First-principles data

Q: What does DFT-r2SCAN give for MgIn<sub>5</sub> (Cmmm)?
A: The unscreened free-carrier plasma energy ħω_p is 8.32 eV, the lowest bare plasma energy over all polarisations is 7.82 eV, the lowest plasmon energy is 11.30 eV, the −ε<sub>1</sub>/ε<sub>2</sub> at 633 nm is 2.8, the solar absorptivity of the opaque material is 9 % and the T<sub>vis</sub> of a 10 nm film is 14 %.